polar orthorhombic (Pca21) Hf0.25Zr0.75O2 with uncompensated vacancies on 4.69% of the O sites, stress-free, one quasi-random Zr24Hf8O61 cell by r2SCAN+rVV10 (remark: not checked against measurements) → VRH bulk modulus 200 GPa, G_VRH 107 GPa
bare Ru(0001) surface, reaction MoO2Cl2 → MoO2Cl* + Cl* at a full inhibitor layer of butylphosphonic acid (bound by BuPO3H2 → PC4H10O3* + ½ H2; 5.7 per nm²), 1.57 nm² slab cell, gas phase at 10 Pa by transition-state theory on optB88-vdW//r2SCAN+rVV10 (remark: not checked against measurements; an inhibitor lifts off the surface, over an unknown barrier; includes a rearrangement of the surface; the inhibitors move aside, over an unknown barrier; the reference layer relaxed to a lower form; the top may be a constrained point on the way into the layer; with estimated vibrations) → log10(k_rev/s⁻¹) at 400 °C 11.8
amorphous HfO2 with 6.7 F/nm², ligand transfer F* + SiBr4 → Br* + SiFBr3, which hands Br to a top Hf atom (originally bonded to 5 F and 1 O), 1.19 nm² surface cell by r2SCAN+rVV10 (remark: one patch of a glass that a learned potential made; the surface is metastable, as it has a lower form) → ΔE_ZPE for the barrier measured from the adsorbed state 0.00 eV, ΔZPE of the transition state relative to the separated reactants 0.01 eV, change in zero-point energy on adsorption, before reaction 0.01 eV, ΔE_ZPE for the reaction, from isolated reactants to isolated products 0.01 eV
3C-SiC in F-43m, indium atom occupying a carbon lattice site, charge state +2, 3 unpaired electrons, free-carrier scattering neglected, defect concentration 1 × 10²⁰ cm⁻³ by PBEsol (partly with r2SCAN force constants) + T-matrix and Boltzmann transport (remark: the same calculation in r2SCAN missed its lab check on dopants that give free carriers; the defect's scattering is probably a little low; leaves out scattering by the defect's spin or reorientation; may not be converged in the phonon mesh; from a small supercell, whose images affect the defect strongly) → relative lowering of the 300 K lattice thermal conductivity 65 %, 1/κ_defective − 1/κ_pristine at 300 K 3.9 m K/kW